Computed values

HSE gives Zr3Se2S (space group R32) a calculated energy band gap of 0.0 eV.
r²SCAN predicts that La2PtCu (space group Amm2) (-3.6% biaxial strain in the (100) plane, other dimensions held) has a calculated energy band gap of 0.0 eV.
HISS gives AgCd2GaSe4 (space group I-42m) a calculated energy band gap of 1.8 eV. As measured, AgCd2GaSe4 (phase not stated) has a band gap of 1.74 eV (77 K, approximate value).
HSE predicts that Nb2TiC3 (space group Immm) has a calculated energy band gap of 0.0 eV.
CAM-B3LYP gives CdGeN2 (cadmium germanium nitride) (space group I-42d) a calculated energy band gap of 5.1 eV.
GW (G₀W₀@r2SCAN) gives CdAgCl3 (space group P-31m) a calculated energy band gap of 4.2 eV.
HSE12 predicts that Mg2CdO3 (space group P-3m1) (at 4 GPa) has a calculated energy band gap of 4.3 eV.
r²SCAN predicts that LiScSn2O6 (space group R3) (+2.4% uniaxial strain along [0001], other dimensions held) has a calculated energy band gap of 3.1 eV.
MS2 predicts that CuTiP2 (space group P4/nmm) has a calculated energy band gap of 0.0 eV.
DD-RSH-CAM predicts that RbBiSeTe (space group R3m) has a calculated energy band gap of 1.7 eV.
r2SCAN+SOC gives Tl2YbCl4 (space group I4/mmm) (on the lattice of Cs2YbCl4) a calculated energy band gap of 0.0 eV.
HISS predicts that CaPdAl6 (space group P4/mmm) (-0.8% biaxial strain in the (001) plane) has a calculated energy band gap of 0.0 eV.